When the aqueous [Sb(C2O4)(OH)4]⁻ ion (octahedral, singlet, ligand bound by 2 carboxyl O; ligand, in any protonation state: oxalate) is calculated with B3LYP-D4/C-PCM with no outer waters, the r(Sb–O_carboxyl) is 2.110 Å, the minimum Sb–OH bond distance is 1.981 Å and the max. antimony–hydroxide bond length r(Sb–OH) is 1.988 Å.